Simulation summary

According to RPBE on r2SCAN geometries, the N primary knock-on atom (PKA) in Si$_{3}$N$_{4}$ (beta-Si$_{3}$N$_{4}$, struck atom on a threefold rotation axis, 3 bonds to Si, box of 182 atoms at 0 K, initial kinetic energy 14.3 eV directed at approx. 3° to [$\bar{1}$010], 50° from the vector to a bonded atom, Si atom 1.1 Å ahead and 1.3 Å off the recoil line, single simulation) (remark: not checked against measurements) has a stored defect energy after relaxation of 5.84 eV.